Compound, Symmetry, System, Theory, Remark, Result, experiment
Ca3V2O8, C2/c, temperature: 300, "Boltzmann equation in PET-MAD, on a structure that the potential relaxed and DFT didn't", -, "mean lattice thermal conductivity at 300 K by the Boltzmann equation in a learned potential 2.08 W/(m K); lattice thermal conductivity in its best direction at 300 K by the Boltzmann equation in a learned potential 2.28 W/(m K); lattice thermal conductivity in its worst direction at 300 K by the Boltzmann equation in a learned potential 1.72 W/(m K); ratio of the best direction's lattice thermal conductivity to the worst's at 300 K by the Boltzmann equation in a learned potential 1.32; mean lattice thermal conductivity with one isotope of each element at 300 K by the Boltzmann equation in a learned potential 2.09 W/(m K); mean width of the phonons, as a share of their frequency, at 300 K by the Boltzmann equation in a learned potential 3.59 %", Ca3V2O8 (R3c): thermal conductivity = 1.4 W/(m K) (single crystal)
CsBaCuO2, Pnma, temperature: 300, "Boltzmann equation in PET-MAD, on a structure that the potential relaxed and DFT didn't", -, "mean lattice thermal conductivity at 300 K by the Boltzmann equation in a learned potential 1.83 W/(m K); lattice thermal conductivity in its best direction at 300 K by the Boltzmann equation in a learned potential 2.05 W/(m K); lattice thermal conductivity in its worst direction at 300 K by the Boltzmann equation in a learned potential 1.60 W/(m K); ratio of the best direction's lattice thermal conductivity to the worst's at 300 K by the Boltzmann equation in a learned potential 1.28; mean lattice thermal conductivity with one isotope of each element at 300 K by the Boltzmann equation in a learned potential 1.83 W/(m K); mean width of the phonons, as a share of their frequency, at 300 K by the Boltzmann equation in a learned potential 4.12 %", -
BN, P63mc, "temperature: 300, grain: 20", "Boltzmann equation in PET-MAD, on a structure that the potential relaxed and DFT didn't", -, "mean lattice thermal conductivity at 300 K by the Boltzmann equation in a learned potential 83.26 W/(m K); lattice thermal conductivity in its best direction at 300 K by the Boltzmann equation in a learned potential 156.73 W/(m K); lattice thermal conductivity in its worst direction at 300 K by the Boltzmann equation in a learned potential 46.53 W/(m K); ratio of the best direction's lattice thermal conductivity to the worst's at 300 K by the Boltzmann equation in a learned potential 3.37; mean lattice thermal conductivity with one isotope of each element at 300 K by the Boltzmann equation in a learned potential 88.68 W/(m K); mean width of the phonons, as a share of their frequency, at 300 K by the Boltzmann equation in a learned potential 0.27 %", "BN (zinc blende, F-43m): thermal conductivity = 7.4 W/(cm K), or 740 W/(m K) (300 K, highest experimentally achieved)"
Ca2ZnSb2, Cmc21, temperature: 300, "Boltzmann equation in PET-MAD, on a structure that the potential relaxed and DFT didn't", -, "mean lattice thermal conductivity at 300 K by the Boltzmann equation in a learned potential 1.02 W/(m K); lattice thermal conductivity in its best direction at 300 K by the Boltzmann equation in a learned potential 1.35 W/(m K); lattice thermal conductivity in its worst direction at 300 K by the Boltzmann equation in a learned potential 0.71 W/(m K); ratio of the best direction's lattice thermal conductivity to the worst's at 300 K by the Boltzmann equation in a learned potential 1.91; mean lattice thermal conductivity with one isotope of each element at 300 K by the Boltzmann equation in a learned potential 1.03 W/(m K); mean width of the phonons, as a share of their frequency, at 300 K by the Boltzmann equation in a learned potential 4.39 %", -
Pb7TiO16, P-1, temperature: 300, "Boltzmann equation in PET-MAD, on a structure that the potential relaxed and DFT didn't", -, "mean lattice thermal conductivity at 300 K by the Boltzmann equation in a learned potential 4.16 W/(m K); lattice thermal conductivity in its best direction at 300 K by the Boltzmann equation in a learned potential 4.57 W/(m K); lattice thermal conductivity in its worst direction at 300 K by the Boltzmann equation in a learned potential 3.60 W/(m K); ratio of the best direction's lattice thermal conductivity to the worst's at 300 K by the Boltzmann equation in a learned potential 1.27; mean lattice thermal conductivity with one isotope of each element at 300 K by the Boltzmann equation in a learned potential 4.17 W/(m K); mean width of the phonons, as a share of their frequency, at 300 K by the Boltzmann equation in a learned potential 2.07 %", -
Cs2SnTe4, Pnma, temperature: 300, "Boltzmann equation in PET-MAD, on a structure that the potential relaxed and DFT didn't", -, "mean lattice thermal conductivity at 300 K by the Boltzmann equation in a learned potential 0.29 W/(m K); lattice thermal conductivity in its best direction at 300 K by the Boltzmann equation in a learned potential 0.40 W/(m K); lattice thermal conductivity in its worst direction at 300 K by the Boltzmann equation in a learned potential 0.23 W/(m K); ratio of the best direction's lattice thermal conductivity to the worst's at 300 K by the Boltzmann equation in a learned potential 1.78; mean lattice thermal conductivity with one isotope of each element at 300 K by the Boltzmann equation in a learned potential 0.30 W/(m K); mean width of the phonons, as a share of their frequency, at 300 K by the Boltzmann equation in a learned potential 4.40 %", -
La2Zr2O7, Fd-3m, temperature: 300, "Boltzmann equation in PET-MAD, on a structure that the potential relaxed and DFT didn't", -, "mean lattice thermal conductivity at 300 K by the Boltzmann equation in a learned potential 1.97 W/(m K); lattice thermal conductivity in its best direction at 300 K by the Boltzmann equation in a learned potential 1.97 W/(m K); lattice thermal conductivity in its worst direction at 300 K by the Boltzmann equation in a learned potential 1.97 W/(m K); ratio of the best direction's lattice thermal conductivity to the worst's at 300 K by the Boltzmann equation in a learned potential 1.00; mean lattice thermal conductivity with one isotope of each element at 300 K by the Boltzmann equation in a learned potential 1.97 W/(m K); mean width of the phonons, as a share of their frequency, at 300 K by the Boltzmann equation in a learned potential 5.16 %", thermal conductivity = 1.5 W/(m K)
FeOsAl4, P2/m, temperature: 300, "Boltzmann equation in PET-MAD, on a structure that the potential relaxed and DFT didn't", -, "mean lattice thermal conductivity at 300 K by the Boltzmann equation in a learned potential 8.85 W/(m K); lattice thermal conductivity in its best direction at 300 K by the Boltzmann equation in a learned potential 10.60 W/(m K); lattice thermal conductivity in its worst direction at 300 K by the Boltzmann equation in a learned potential 7.40 W/(m K); ratio of the best direction's lattice thermal conductivity to the worst's at 300 K by the Boltzmann equation in a learned potential 1.43; mean lattice thermal conductivity with one isotope of each element at 300 K by the Boltzmann equation in a learned potential 8.89 W/(m K); mean width of the phonons, as a share of their frequency, at 300 K by the Boltzmann equation in a learned potential 0.80 %", -
Te5S, C2, temperature: 300, "Boltzmann equation in PET-MAD, on a structure that the potential relaxed and DFT didn't", -, "mean lattice thermal conductivity at 300 K by the Boltzmann equation in a learned potential 0.89 W/(m K); lattice thermal conductivity in its best direction at 300 K by the Boltzmann equation in a learned potential 1.31 W/(m K); lattice thermal conductivity in its worst direction at 300 K by the Boltzmann equation in a learned potential 0.53 W/(m K); ratio of the best direction's lattice thermal conductivity to the worst's at 300 K by the Boltzmann equation in a learned potential 2.47; mean lattice thermal conductivity with one isotope of each element at 300 K by the Boltzmann equation in a learned potential 0.89 W/(m K); mean width of the phonons, as a share of their frequency, at 300 K by the Boltzmann equation in a learned potential 3.04 %", -
GaAl4N5, I-4m2, "temperature: 300, grain: 20", "Boltzmann equation in PET-MAD, on a structure that the potential relaxed and DFT didn't", -, "mean lattice thermal conductivity at 300 K by the Boltzmann equation in a learned potential 120.81 W/(m K); lattice thermal conductivity in its best direction at 300 K by the Boltzmann equation in a learned potential 147.86 W/(m K); lattice thermal conductivity in its worst direction at 300 K by the Boltzmann equation in a learned potential 66.70 W/(m K); ratio of the best direction's lattice thermal conductivity to the worst's at 300 K by the Boltzmann equation in a learned potential 2.22; mean lattice thermal conductivity with one isotope of each element at 300 K by the Boltzmann equation in a learned potential 124.79 W/(m K); mean width of the phonons, as a share of their frequency, at 300 K by the Boltzmann equation in a learned potential 0.23 %", -
Ni2(AsO4)F, Cc, temperature: 300, "Boltzmann equation in PET-OMat, on a structure that the potential relaxed and DFT didn't", without scattering by spins, mean lattice thermal conductivity at 300 K by the Boltzmann equation in a learned potential 3.72 W/(m K); lattice thermal conductivity in its best direction at 300 K by the Boltzmann equation in a learned potential 3.91 W/(m K); lattice thermal conductivity in its worst direction at 300 K by the Boltzmann equation in a learned potential 3.45 W/(m K); ratio of the best direction's lattice thermal conductivity to the worst's at 300 K by the Boltzmann equation in a learned potential 1.13; mean lattice thermal conductivity with one isotope of each element at 300 K by the Boltzmann equation in a learned potential 3.73 W/(m K); lattice thermal conductivity along a at 300 K by the Boltzmann equation in a learned potential 3.50 W/(m K), -
La3BiThO4Te, P4/nmm, temperature: 300, "Boltzmann equation in PET-MAD, on a structure that the potential relaxed and DFT didn't", -, "mean lattice thermal conductivity at 300 K by the Boltzmann equation in a learned potential 7.04 W/(m K); lattice thermal conductivity in its best direction at 300 K by the Boltzmann equation in a learned potential 9.60 W/(m K); lattice thermal conductivity in its worst direction at 300 K by the Boltzmann equation in a learned potential 1.93 W/(m K); ratio of the best direction's lattice thermal conductivity to the worst's at 300 K by the Boltzmann equation in a learned potential 4.96; mean lattice thermal conductivity with one isotope of each element at 300 K by the Boltzmann equation in a learned potential 7.14 W/(m K); mean width of the phonons, as a share of their frequency, at 300 K by the Boltzmann equation in a learned potential 1.27 %", -
CsGdO2, P63/mmc, temperature: 300, "Boltzmann equation in PET-OMat, on a structure that the potential relaxed and DFT didn't", -, "mean lattice thermal conductivity at 300 K by the Boltzmann equation in a learned potential 3.96 W/(m K); lattice thermal conductivity in its best direction at 300 K by the Boltzmann equation in a learned potential 4.63 W/(m K); lattice thermal conductivity in its worst direction at 300 K by the Boltzmann equation in a learned potential 2.62 W/(m K); ratio of the best direction's lattice thermal conductivity to the worst's at 300 K by the Boltzmann equation in a learned potential 1.77; mean lattice thermal conductivity with one isotope of each element at 300 K by the Boltzmann equation in a learned potential 3.97 W/(m K); mean width of the phonons, as a share of their frequency, at 300 K by the Boltzmann equation in a learned potential 3.98 %", -
Ga4GeO8, C2/m, temperature: 300, "Boltzmann equation in PET-MAD, on a structure that the potential relaxed and DFT didn't", -, "mean lattice thermal conductivity at 300 K by the Boltzmann equation in a learned potential 14.33 W/(m K); lattice thermal conductivity in its best direction at 300 K by the Boltzmann equation in a learned potential 22.11 W/(m K); lattice thermal conductivity in its worst direction at 300 K by the Boltzmann equation in a learned potential 9.52 W/(m K); ratio of the best direction's lattice thermal conductivity to the worst's at 300 K by the Boltzmann equation in a learned potential 2.32; mean lattice thermal conductivity with one isotope of each element at 300 K by the Boltzmann equation in a learned potential 14.51 W/(m K); mean width of the phonons, as a share of their frequency, at 300 K by the Boltzmann equation in a learned potential 1.42 %", -
ZnO, Ima2, temperature: 300, "Boltzmann equation in PET-MAD, on a structure that the potential relaxed and DFT didn't", -, "mean lattice thermal conductivity at 300 K by the Boltzmann equation in a learned potential 10.05 W/(m K); lattice thermal conductivity in its best direction at 300 K by the Boltzmann equation in a learned potential 13.88 W/(m K); lattice thermal conductivity in its worst direction at 300 K by the Boltzmann equation in a learned potential 7.31 W/(m K); ratio of the best direction's lattice thermal conductivity to the worst's at 300 K by the Boltzmann equation in a learned potential 1.90; mean lattice thermal conductivity with one isotope of each element at 300 K by the Boltzmann equation in a learned potential 10.34 W/(m K); mean width of the phonons, as a share of their frequency, at 300 K by the Boltzmann equation in a learned potential 2.16 %", "ZnO (P63mc): thermal conductivity = 0.6 W/(cm K), or 60 W/(m K)"
Li2CuAs, F-43m, temperature: 300, "Boltzmann equation in PET-MAD, on a structure that the potential relaxed and DFT didn't", -, "mean lattice thermal conductivity at 300 K by the Boltzmann equation in a learned potential 2.80 W/(m K); lattice thermal conductivity in its best direction at 300 K by the Boltzmann equation in a learned potential 2.80 W/(m K); lattice thermal conductivity in its worst direction at 300 K by the Boltzmann equation in a learned potential 2.80 W/(m K); ratio of the best direction's lattice thermal conductivity to the worst's at 300 K by the Boltzmann equation in a learned potential 1.00; mean lattice thermal conductivity with one isotope of each element at 300 K by the Boltzmann equation in a learned potential 2.84 W/(m K); mean width of the phonons, as a share of their frequency, at 300 K by the Boltzmann equation in a learned potential 3.19 %", -
HfPtSi, F-43m, temperature: 300, "Boltzmann equation in PET-MAD, on a structure that the potential relaxed and DFT didn't", -, "mean lattice thermal conductivity at 300 K by the Boltzmann equation in a learned potential 29.14 W/(m K); lattice thermal conductivity in its best direction at 300 K by the Boltzmann equation in a learned potential 29.14 W/(m K); lattice thermal conductivity in its worst direction at 300 K by the Boltzmann equation in a learned potential 29.14 W/(m K); ratio of the best direction's lattice thermal conductivity to the worst's at 300 K by the Boltzmann equation in a learned potential 1.00; mean lattice thermal conductivity with one isotope of each element at 300 K by the Boltzmann equation in a learned potential 30.36 W/(m K); mean width of the phonons, as a share of their frequency, at 300 K by the Boltzmann equation in a learned potential 0.18 %", -